First-principles data

| Formula | Symmetry | System | Theory | Remark | Result |
|---|---|---|---|---|---|
| Ra-Au compound RaAu | Cmcm | wavelength: 633, thickness: 10 | r2SCAN, for the best-conducting or the mean polarisation | above a zero of ε1 at 2.29 eV that is too damped to count | energy of the lowest-lying plasmon mode for the most conducting or the mean polarization 7.07 eV |
| zinc manganese sulfide ZnMnS2 | P-4m2 | temperature: 300 | r2SCAN+rVV10 | - | fractional four-phonon contribution to the inverse lifetime of heat-carrying phonons at room temperature from Boltzmann transport theory at the r2SCAN level 26.0 %; phonon mean free path at 50% cumulative lattice thermal conductivity at room temperature (BTE, r2SCAN) 204.0 nm |
| Ba-Zn-Sn compound Ba4Zn4Sn19 | I-43m | temperature: 600, bands: hse06, carriers: holes, doping: 19 | AMSET without the carriers' screening of phonons (r2SCAN's bands fitted to HSE06's, with spin-orbit coupling) | - | thermoelectric power from AMSET for 10¹⁹ holes/cm³ at 600 K -3 μV K⁻¹; thermoelectric power factor (PF) anisotropy ratio, best/worst axis, with hole doping optimized for the best axis (AMSET, T = 600 K) 1.0 |
| lithium tungsten nitride LiWN2 | P6_3/mmc | (10-12) face | r²SCAN | - | surface energy per unit area 1.07 J/m2 |
| Ag2FeO12P3Zn2 | Cc | - | GGA-PBEsol | - | bulk modulus 125 GPa |
| SiS | Cmc21 | - | r2SCAN+rVV10 | - | largest eigenvalue of κ_lat (r2SCAN, phonon BTE, T = 300 K) 21.44 W/(m·K) |
| barium gold phosphide Ba2AuP | Cmcm | - | r2SCAN+rVV10 | without scattering by electrons | aa component of the lattice thermal conductivity tensor at room temperature (BTE with r2SCAN force constants) 2.07 W/(m·K); b-axis lattice thermal conductivity at room temperature from the Boltzmann transport equation with r2SCAN 0.60 W/(m·K); lattice thermal conductivity along the c axis at room temperature (BTE, r2SCAN) 2.30 W/(m·K); average LTC at room temperature excluding isotope scattering, from r2SCAN Boltzmann transport calculations 1.66 W/(m·K); largest eigenvalue of κ_lat (r2SCAN, phonon BTE, T = 300 K) 2.30 W/(m·K) |
| Cd4I2Te3 | I-4m2 | gap: HSE06, wavelength: 193, period: 100, width: 30, height: 150 | Meep, on r2SCAN with the gap of HSE06 | - | WGP ER (λ = 193 nm) 26.9 dB; TM transmittance of the wire-grid polarizer at 193 nm 28 % |